Computed values

compound  space group  functional  result
BiAg2LaO2Se2  P4mm  r2SCAN meta-GGA  hydrostatic pressure coefficient of the energy gap 66.9 meV/GPa; calculated dE_g/d ln V -4.92 eV; calculated hydrostatic deformation potential of the lowest direct gap (dE/d ln V) -4.41 eV; bulk modulus of elasticity 73.5 GPa
Pt4MgY2Ge3  P-4m2  r2SCAN meta-GGA  Y 4d partial density of states at the Fermi level per eV per Y atom 0.75; Pt 5d partial density of states at the Fermi level per eV per Pt atom 0.58; Ge 4s partial density of states at the Fermi level per eV per Ge atom 0.038; Ge 4p partial density of states at the Fermi level per eV per Ge atom 0.51
Ni3Y2  Cmce  r2SCAN meta-GGA  calculated E_gap 0.0 eV
ZnAg3Sr2  Fmmm  r2SCAN meta-GGA  color coordinate L* 85; CIE a* -4; CIELAB yellow-blue coordinate b* -1; CIELAB chroma 5